First-principles data

crystal  symmetry  case  functional  remark  result
SnSi₂  P3m1  on the lattice of GeSi2  PBEsol  -  mean distance to the nearest neighbour 2.324 Å; mean distance from the Sn site to its 4 nearest neighbours 2.456 Å
AlScYN₃  Imm2  -  PET-OMat-S (machine-learned potential)  without LO-TO splitting  highest zone-center phonon frequency 595 cm⁻¹